First-principles data

With r2SCAN meta-GGA, we obtain for a Zn atom (bonded to 3 O at 1.86 to 1.94 Å) in amorphous In-Zn oxide (In:Zn = 1:5) (defect-free, quenched sample 4) (remark: such values missed their lab check; a learned potential made the glass) a QCC C_Q for Zn-67 of 52.4 MHz and an EFG asymmetry parameter η of 0.43. With PBEsol on HSE06 geometries, we obtain for Be on Al's site next to Sc on Al's site in wurtzite AlN (P63mc) (charge +1, spin 1, about C1 symmetry, nucleus: Be with 3 N at 1.67 to 1.71 Å, part of the defect, 2.57 Å from the atom with the most spin) (remark: not a gapped ground state in this method) an isotropic ⁹Be HFCC a_iso of 1.36 MHz, an axial hyperfine constant (A∥ − a_iso)/2 of the ⁹Be nucleus of -0.17 MHz, a beryllium-9 nuclear quadrupole coupling constant (NQCC) of 1.86 MHz and a spin density integrated over the atom's Voronoi cell of 0.010 electrons. With HSE06 hybrid DFT, we obtain for one F atom replacing one O atom in amorphous Ga-Zn oxide (Ga:Zn atomic ratio 1:1) (Fermi level at the conduction band minimum, against ½F2 and ½O2) (remark: a learned potential made the glass; not checked against measurements) a σ of the defect formation energy E^f over all sampled sites for q = +1 of 0.32 eV. With HSE06 on r2SCAN geometries, we obtain for an O atom (bonded to 2 In and 1 Zn at 1.91 to 2.15 Å) in amorphous In-Ga-Zn oxide (In:Ga:Zn = 2:1:2) (defect-free, quenched sample 7) (remark: such values missed their lab check; a learned potential made the glass) a ¹⁷O quadrupolar coupling constant C_Q of -5.45 MHz. Calculations on a manganese atom occupying a silicon lattice site (MnSi) in sinoite (disilicon dinitride oxide) (charge 0, spin 3/2, about C1 symmetry, nucleus: Si with 1 O at 1.62 Å and 3 N at 1.72 to 1.73 Å, 3.13 Å from the atom with the most spin) with HSE06 hybrid DFT (remark: the isotropic part lacks core polarization) yield a ²⁹Si Fermi contact term of -7.99 MHz and a ²⁹Si anisotropic HFCC A_aniso (A∥ = A_iso + 2A_aniso) of -0.83 MHz. Calculations on an O atom (neighbours Ga at 1.84 Å (which has 3 O), In at 2.09 Å (5 O), Zn at 2.16 Å (4 O), In at 2.39 Å (7 O); 2.54 Å from the defect) at an O vacancy holding one H (charge -1; as H on metal; the missing O was bonded to 1 In, 1 Ga and 1 Zn; nearest metals Ga at 1.7 Å, In at 2.2 Å, Zn at 2.4 Å, Zn at 3.1 Å and Zn at 3.2 Å) in amorphous In-Ga-Zn-O (In:Ga:Zn = 1:1:2) with r2SCAN ΔSCF (remark: not checked against measurements; a learned potential made the glass; it may ionize in a larger cell; metals trap two of the electrons, and in HSE06 such forms are almost never as stable as charge +1; without the cell's charged background, about 0.2 eV higher per unit of positive charge) yield a XPS chemical shift ΔEb of the O 1s level relative to its mean in the defect-free film of -0.51 eV. With HSE06 on r2SCAN geometries, we obtain for a Ga atom (bonded to 4 O; 2.65 Å from the defect) at interstitial H (charge -1; as a hydroxyl; nearest metals Ga at 2.3 Å, Ga at 2.7 Å, Ga at 2.7 Å, Ga at 2.7 Å and In at 2.8 Å) in In-Ga-O in the amorphous phase (In:Ga at. ratio 1:5) (remark: such values missed their lab check; a learned potential made the glass; metals trap two of the electrons, and in HSE06 such forms are almost never as stable as charge +1; includes a lasting rearrangement of the glass; the sign means little, as η is near 1) a C_Q(⁷¹Ga) of -10.8 MHz. Calculations on C on P's site next to a vacancy of P in zinc-blende InP (F-43m) (charge +2, Cs symmetry, local vibrational mode: the 3rd highest of 3, mainly a stretch of In-C) with HSE06 at r2SCAN's lattice yield a harmonic frequency calculated in the 64-atom host supercell with one k-point of 473 cm-1. With r2SCAN+rVV10, we obtain for the etch step *InF + HF(g) → *InF-F + H (on 1 O) (HF splitting its H-F bond) on fluorinated bixbyite In2O3(111) at a bridging F coverage of 3.4 nm⁻² (at a site with one In that starts bonded to O at 2.15, O at 2.16, O at 2.20, O at 2.25, O at 2.27 and F at 2.28 Å, 1.78 nm² cell) (remark: charges from the smooth valence density) a net Bader charge on the atoms originating from the gas, with the products adsorbed of -0.06 e. With HSE06 hybrid DFT, we obtain for the nitrogen–fluorine complex (NO–FO) in HfZrO4 (HZO) (Pc) (polar orthorhombic phase, Hf and Zr in alternate (001) planes, charge +1, spin 1/2, on the O site with 1 Hf and 2 Zr at a mean 2.11 Å and the O site with 2 Hf and 1 Zr at a mean 2.11 Å, about C1 symmetry, nucleus: F with 2 Zr at 2.14 to 2.29 Å and 1 Hf at 2.31 Å, part of the defect, 2.85 Å from the atom with the most spin) (remark: this charge is never the stable one; in a test radical the isotropic part was over 25% off the all-electron value) a principal value of A(¹⁹F) with the smallest magnitude of -3.67 MHz, a principal fluorine-19 hyperfine coupling of intermediate magnitude of -8.78 MHz, a principal value of A(¹⁹F) with the largest magnitude of -9.93 MHz and an AFC^core(¹⁹F) of 0.52 MHz. Calculations on the reaction 1/2 H2(g) → H(surface) on initially bare Rh(100), after adsorbing 27.9 H per nm² (1.15 nm² cell) with r2SCAN+rVV10 (remark: this method missed its lab check; its electronic state is in doubt; r2SCAN+rVV10's magnetism here may be an artefact) yield a ΔEr averaged over coverage from 0 to this value of -0.47 eV and a coverage-averaged reaction energy, 20.9 nm⁻² → this coverage of -0.25 eV. Calculations on a Si atom (in H2ISi; bonded to 2 H and I, and to O of the surface) of reacted SiH2I2 (split into H2ISi (on Cu and O) and I (on Cu)) on clean Cu2O(111) slab (coverage 0.81 per nm²) with r2SCAN ΔSCF on r2SCAN+rVV10 geometries (remark: not checked against measurements; another termination may be more stable; the surface is metastable, as it has a lower form; includes a rearrangement of the slab; other products may be lower; less sure, as electrons probably drifted into a level that the hole pulls down) yield a Si 2p3/2 XPS chemical shift vs. Si bonded to 2 H and 2 I in SiH2I2 vapor of -1.02 eV and a final-state contribution to the Si 2p3/2 core-level shift relative to Si bonded to 2 H and 2 I in gas-phase SiH2I2 of -1.54 eV. With PBEsol on r2SCAN geometries, we obtain for Hf_Nb in a-NbN (mean over sites) (remark: not checked against measurements; a learned potential made the glass) a substitutional defect formation energy (bulk Hf and bulk Nb reservoirs) of -1.03 eV. Calculations on the gas-phase dissociative ionization e⁻ + Hf(MeCp)(NMe2)2 → Hf(MeCp)(NMe2) + NMe2⁺ (rearranged) + 2 e⁻ with PBE0-D3(BJ)//ωB97X-D3(BJ) (remark: not checked against measurements; a ground state's spin is unsure) yield a thermodynamic energy threshold E_thr at 0 K of 9.78 eV. With PBEsol with spin-orbit coupling, we obtain for NbOI2-type TaOClI monolayer, Cl above / I below (relaxed from a polar start) (remark: not checked against measurements; it has no polar well) a valence band maximum relative to the vacuum above (at 0.17 of the way from X to S) of -5.733 eV and a conduction band edge at a fraction 0.92 of the path from Γ to Y with respect to the vacuum level above the slab of -4.969 eV. With rev-vdW-DF2 on r2SCAN+rVV10 geometries, we obtain for the reaction Si-O + HF → Si-F + H-O of one molecule with one Si-O bond in amorphous Y2Si2O7 (at one 1.67 Å bond picked as typical, with the attacked Si bonded to 4 O, and the leaving O to 2 Si at an angle of 123° to the bond) (remark: not checked against measurements; a learned potential made the glass; the search is unsure in glasses with a metal) an encounter complex energy relative to the infinitely separated molecule and glass of -0.90 eV.